{"compound": "BaNiO3", "space_group": "P63mc", "system": "+1% biaxial strain in the (10-10) plane", "method": "DD-PBE0", "computed VBM–CBM gap [eV]": 2.92}
{"compound": "Ag3InGa2Se6", "space_group": "I-4, No. 82", "method": "DFT-HSE06", "computed smallest direct gap [eV]": 1.237}
{"compound": "FePt2Ni4", "space_group": "C2/m, No. 12", "method": "DFT-PBEsol", "DOS near EF (about ±0.2 eV) [states/eV per atom]": 1.245, "spin polarisation in the vicinity of the Fermi level [%]": -64.55, "maximum spin magnetic moment on a single atom [μB]": 2.903}
{"compound": "ZrRuCoGe", "space_group": "P4/nmm, No. 129", "method": "DFT-PBEsol", "average volume per atom [Å^3/atom]": 14.1}
{"compound": "L11 PtCu", "space_group": "R-3m", "system": "-1.5% uniaxial strain along [11-20], other dimensions held", "method": "DFT-r2SCAN", "mean nearest-neighbor separation [Å]": 2.639, "distance from copper to the closest atom in its first coordination shell [Å]": 2.639, "longest center-to-vertex distance in the Cu coordination polyhedron [Å]": 2.707}
{"compound": "SrLi2O2", "space_group": "I41/amd, No. 141", "method": "DFT-r2SCAN", "E_form [eV/atom]": -2.23}
{"compound": "Ba3MoO6", "space_group": "C2/m, No. 12", "method": "DFT-HSE06", "average volume per atom [Å^3/atom]": 16.7}
{"compound": "CsNaZn3O4", "space_group": "Cm, No. 8", "method": "DFT-r2SCAN", "density [g/cm³]": 5.386, "mean nearest-neighbor separation [Å]": 2.094, "lattice constant a [Å]": 11.95, "unit-cell edge length b [Å]": 3.514, "c-axis lattice parameter [Å]": 8.369, "conventional unit cell angle β [degrees]": 133.1}
{"compound": "Pb3Sn3SSe5", "space_group": "P3m1, No. 156", "method": "DFT-HSE06", "computed smallest direct gap [eV]": 0.373, "orientationally averaged effective hole mass (harmonic average) [mₑ]": 0.124}
{"compound": "Ca2H3Br", "space_group": "P-3m1", "system": "+1.6% uniaxial strain along [0001]", "method": "DFT (LDA)", "computed smallest direct gap [eV]": 1.573}
{"compound": "ordered SnS0.25Se1.5Te0.25", "space_group": "P3m1, No. 156", "method": "DFT-PBEsol", "DOS near EF (about ±0.4 eV) [states/eV per atom]": 0.166}
{"compound": "ordered Pb2SnS1.5Se1.5", "space_group": "Cm, No. 8", "system": "-0.5% equibiaxial strain in (100)", "method": "DFT-HSE06", "longest center-to-vertex distance in the Se coordination polyhedron [Å]": 3.223, "perpendicular strain ε⊥ along the (100) normal [%]": 0.455}